When Ni₃Co [R3̄m] (+2.4% (0001) biaxial strain) is calculated with DFT-PBEsol, the computed E_gap is 0.00 eV.

When CuK₄RbSb₂ [R3̄m] is calculated with PBEsol+D3, the average volume per atom is 34.5 A^3/atom.

When NbVSiGe [Pmm2] is calculated with HSE03, the transverse acoustic velocity vT in polycrystalline form is 3.139 km s⁻¹ and the Debye temperature derived from elastic moduli is 425.0 K.

We ran PBEsol+DMFT on VHf₂S₃Te₃ [P3m1] and found that its largest persistent d-electron local moment in the paramagnet is 1.685 Bohr magnetons, its maximum equal-time d-shell moment is 2.332 Bohr magnetons and its mass enhancement m*/m is 2.833.

When ZnMgSe₂ [P4̄m2] (external pressure of 2 GPa) is calculated with PET-OMat-S (machine-learned potential), the directionally averaged lattice thermal conductivity κL at 300 K is 13.39 W m-1 K-1, the κL (⊥ c, 300 K) is 13.88 W m-1 K-1, the lattice thermal conductivity parallel to c (300 K) is 12.42 W m-1 K-1 and the κl,avg (300 K, no isotope scattering) is 14.07 W m-1 K-1.

When Heusler InAu₂Y [Fm3̄m] is calculated with vdW-DF2, the lowest zone-centre optic mode frequency (negative when imaginary) is 64.74 cm-1.

We ran DFT (r2SCAN) on BiMg₂AsP₂ [P1] (remark: doubtful) and found that its hole effective mass (harmonic mean over directions) is 0.436 m_0.

We ran MS-B86bl on AlGa₃N₂P₂ [R3m] and found that its average DOS within approximately ±0.2 eV of the Fermi level is 0.064 states/eV per atom.